DFT-HSE06 predicts that a neutral S vacancy in a sheet of Sn2SeS3 (36-atom cell) (remark: doubtful) has a valence band maximum below the vacuum level of 6.18 eV.

PW91 gives a beta-sodium disulfide(11-20) slab (11.1-Å-thick slab) a valence band maximum below the vacuum level of 4.14 eV.

PBE+D3 gives a tetragonal Si5C(100) slab in I-4m2, no. 119 (H-passivated thin film, t = 7.1 Å) a valence band maximum below the vacuum level of 4.01 eV.

DFT-PBE gives a two-dimensional (2D) nanosheet of trigonal WSSe in P3m1, no. 156 (4-layer) (remark: doubtful) a valence band maximum below the vacuum level of 3.34 eV.

HSE03 predicts that the (11-20) surface of trigonal scandium gallium nitride (ScGaN2) in P3m1, no. 156 (6.7-Å-thick slab) has a valence band maximum below the vacuum level of 4.91 eV.

r2SCAN+D3(BJ) gives a thin (100)-oriented layer of sodium aluminum silicide (NaAlSi) (thickness: approx. 8 Å) a valence band maximum below the vacuum level of 3.42 eV.

HSE06@PBE gives the (001) surface of GeSiO4 in P21 (21.1 Å film) a valence band maximum below the vacuum level of 9.47 eV.

revPBE gives a monoclinic SnGeTe2(010) slab in Cm, no. 8 (6.4-Å-thick slab) a valence band maximum below the vacuum level of 4.65 eV.